First-principles data

Si3Ti5 [P6_3/mcm], (10-11) surface, outer planes as cut: Si/Ti/TiSi/Ti at depths of 0.0/0.1/0.4/0.8 Å / optB88-vdW//rev-vdW-DF2 (remark: not checked against measurements) / work function 4.0 eV [experiment: Si3Ti5 (P63/mcm): work function 3.71 eV]
Nb [Im-3m], (100) surface, 16.5 Å slab, relaxed in the 1×1 cell, cut between atomic planes 1.65 Å apart / r2SCAN / work function 3.5 eV [experiment: work function 4.02 eV (single crystal, (100) face)]
HfSi [Pnma], (101) surface, outer planes as cut: Si/HfSi/Hf/Hf at depths of 0.0/0.4/1.5/1.9 Å, axes: 6.9 × 3.8 × 5.2 Å / optB88-vdW//rev-vdW-DF2 (remark: not checked against measurements) / work function 4.8 eV
ZrAl3 [I4/mmm], (101) surface, outer planes as cut: Al/Zr/Al/Al at depths of 0.0/0.5/1.0/1.5 Å, axes: 4.0 × 4.0 × 17.3 Å / rev-vdW-DF2 (remark: not checked against measurements) / work function 4.4 eV [experiment: ZrAl3 (phase not stated): work function 3.31 eV (1400 K, approximate)]
MoSi2, (3 2 -3) face, C11b structure, unreconstructed, vicinal to (110) / PBEsol (remark: not checked against measurements) / work function 4.3 eV
Rh2Si [Pnma], (010) surface, axes: 5.5 × 3.9 × 7.4 Å / RPBE//rev-vdW-DF2 (remark: not checked against measurements) / work function 4.7 eV
Co(0001) with a quarter monolayer of N / RPBE (remark: the added element's arrangement is assumed) / work function 5.3 eV
VSi2 [P6222], (10-10) surface, outer planes as cut: V/Si2/Si/V2 at depths of 0.0/0.6/1.3/2.0 Å / r²SCAN+rVV10//rev-vdW-DF2 (remark: not checked against measurements) / work function 3.9 eV [experiment: VSi2 (P6222): work function 3.2 eV (298 K)]
Mo3Al [Pm-3n], (100) surface, outer planes as cut: Mo/AlMo2/Mo/AlMo2 at depths of 0.0/1.2/2.5/3.7 Å / r²SCAN+rVV10//rev-vdW-DF2 (remark: not checked against measurements) / work function 4.2 eV
TiN [Fm-3m], (5 -1 1) surface, unreconstructed, vicinal to (100), second lowest-energy edge termination in PBEsol at midway chemical potentials, whose least coordinated atom is Ti with 3 neighbours, with 0.5 fewer N atoms per period than the crystal and its terraces would have / r²SCAN+rVV10 on rescaled PBEsol geometries (remark: not checked against measurements; run without spin, though a magnetic state lies lower) / work function 3.3 eV
Mo [Im-3m], (501) surface, unreconstructed, vicinal to (100) / r²SCAN+rVV10 on rescaled PBEsol geometries (remark: not checked against measurements) / work function 3.9 eV [experiment: Mo (Im-3m): work function 4.28 eV (contact potential)]
RhSi [Pnma], (201) surface, outer planes as cut: Rh/Rh/Si/Si at depths of 0.0/0.2/0.3/1.2 Å, axes: 5.6 × 3.1 × 6.4 Å / optB88-vdW//rev-vdW-DF2 (remark: not checked against measurements) / work function 4.7 eV